Computed values

Task: estimate the r2SCAN+rVV10 result for a SrAl2Te4(1 0 0) slab in P4/nbm.
Answer: surface formation energy 0.32 J/m2

Task: estimate the DFT-r2SCAN result for a K3SbSeS3(1 1 0) slab in Cmc2_1.
Answer: surface formation energy 0.25 J/m2

Task: estimate the DFT-r2SCAN result for a ZnAlAsSe(0 1 0) slab in Pmn2_1.
Answer: surface formation energy 0.37 J/m2

Q: What does DFT-r2SCAN give for a Zr2Nb2Rh(1 0 5) slab in I4/mmm?
A: The surface formation energy is 1.97 J/m2.

Task: estimate the r2SCAN+rVV10 result for an antiperovskite Sc3PbB(2 1 0) slab.
Answer: surface formation energy 1.93 J/m2

Task: estimate the r2SCAN+rVV10 result for a luzonite-type In0.75Ga0.25As(2 1 0) slab in P-43m.
Answer: surface formation energy 0.92 J/m2

Task: estimate the DFT-r2SCAN result for the (211) surface of K2HgGeTe4 in I-42m.
Answer: surface formation energy 0.24 J/m2

Q: What does DFT-r2SCAN give for a Fe3Ni13(1 1 1) slab in Im-3m?
A: The surface formation energy is 2.23 J/m2.

Q: What does r2SCAN+rVV10 give for a sodium cyanate(11-20) slab in R3m?
A: The surface formation energy is 0.33 J/m2.

Task: estimate the DFT-r2SCAN result for a Na2CuTaSe4(0 1 2) slab in Fddd (remark: perhaps lowered by a distortion).
Answer: surface formation energy 0.12 J/m2

Q: What does DFT-r2SCAN give for a Ba5Ti2N6(1 0 0) slab in P-1?
A: The surface formation energy is 0.58 J/m2.

Q: What does DFT-r2SCAN give for the (111) surface of Heusler LiAg2Sn in Fm-3m?
A: The surface formation energy is 0.72 J/m2.

Q: What does DFT-r2SCAN give for a La7BiTa8O8N16(1 1 0) slab in Fmm2?
A: The surface formation energy is 1.79 J/m2.

Task: estimate the r2SCAN+rVV10 result for a SbPO2F6(1 -1 1) slab in P-1.
Answer: surface formation energy 0.14 J/m2

Task: estimate the DFT-r2SCAN result for a V2Cu(0 1 1) slab in Immm.
Answer: surface formation energy 2.42 J/m2

Task: estimate the DFT-r2SCAN result for a LiNiNbO4(1 1 0) slab in P4_322 (remark: may be polar).
Answer: surface formation energy 1.27 J/m2

Task: estimate the DFT-r2SCAN result for a K2Cu2Te5(1 1 0) slab in Cmcm.
Answer: surface formation energy 0.26 J/m2

Task: estimate the DFT-r2SCAN result for a Li2HgHfF8(1 1 0) slab in I-4.
Answer: surface formation energy 0.47 J/m2

Task: estimate the r2SCAN+rVV10 result for a Pt17SiO36(10-12) slab in P-3m1 (remark: may be polar).
Answer: surface formation energy 1.17 J/m2

Task: estimate the r2SCAN+rVV10 result for a Sb3Se2(10-14) slab in R-3m.
Answer: surface formation energy 0.28 J/m2

Task: estimate the DFT-r2SCAN result for a CuSi15B8P8(2 2 1) slab in C2.
Answer: surface formation energy 1.57 J/m2

Task: estimate the DFT-r2SCAN result for a TmPd2Si(1 1 0) slab in Pnma.
Answer: surface formation energy 1.48 J/m2

Q: What does DFT-r2SCAN give for the (310) surface of La4Bi2Te in I-42d?
A: The surface formation energy is 0.76 J/m2.

Task: estimate the DFT-r2SCAN result for the (001) surface of Cs2SeS in Imm2.
Answer: surface formation energy 0.14 J/m2

Task: estimate the DFT-r2SCAN result for a 4H hexagonal silver(0001) slab.
Answer: surface formation energy 0.91 J/m2
Experiment gives Ag (Fm-3m) a mean surface energy of 1.13 J/m².

Q: What does DFT-r2SCAN give for the (10-11) surface of HfTaAlC in P-6m2?
A: The surface formation energy is 2.29 J/m2.

Q: What does r2SCAN+rVV10 give for the (131) surface of BaIrAs2 in Cmcm?
A: The surface formation energy is 0.88 J/m2.

Q: What does DFT-r2SCAN give for a ZrTaRu2(0 0 1) slab in P4/mmm?
A: The surface formation energy is 2.27 J/m2.

Q: What does DFT-PBEsol give for a perovskite strontium stannate(1 2 1) slab in Pnma?
A: The surface formation energy is 1.26 J/m2.

Q: What does r2SCAN+rVV10 give for an Ag2GeS3(3 1 0) slab in Cmc2_1 (remark: perhaps lowered by a distortion)?
A: The surface formation energy is 0.45 J/m2.

Task: estimate the DFT-r2SCAN result for a Rh2AuSn4(10-14) slab in R-3m.
Answer: surface formation energy 0.92 J/m2

Q: What does DFT-r2SCAN give for a Ta4VGe3(0 0 1) slab in I4/mcm?
A: The surface formation energy is 2.05 J/m2.